We ran r2SCAN+D3(BJ) on the Y_Zr defect in zirconium disulfide (ZrS₂) [P6₃mc] (1 in 8) (remark: doubtful) and found that its ΔE_sub is 0.59 eV.